DFT results

Formula  Space group  Functional  Energy separation between the two highest valence bands [eV]
BaSrTeS  R3m  r²SCAN+rVV10  0.00
TlAsBr4  C2/c  r²SCAN+rVV10  0.22
NaAgCaF4  Imma  DFT (r2SCAN)  0.01
NaBi2Cl7  P-1  r²SCAN+rVV10  0.02
Ca2ZnCrN4  Pmn2_1  DFT (r2SCAN)  0.00
La6Al2SiSe14  P3  r²SCAN+rVV10  0.04
BaAg2F8  I422  DFT (r2SCAN)  0.10
C9H18N4O6  P1  r²SCAN+rVV10  0.06